| formula | space group | case | functional | remark | result |
|---|---|---|---|---|---|
| HfTi2VO8 | C222 | (100) plane strained biaxially by +1.6%, remaining dimensions unchanged | r²SCAN | - | average nearest-neighbour interatomic distance 1.966 Å; shortest V–neighbor distance in the first coordination shell 1.938 Å; longest V bond length in the first coordination shell 1.978 Å |
| Cd2Sn2PSb3 | C2 | - | TPSS | doubtful: it includes the strain energy of another functional's geometry | heat of formation -0.01 eV per atom |
| Hf4Si2CN | P-3m1 | - | revTPSS | - | theoretical band gap 0.00 eV |
| CsCuSe | Cmcm | - | PET-MAD-S 1.6+D3(BJ) (machine-learned potential) | - | average volume per atom 35.6 Å³ per atom |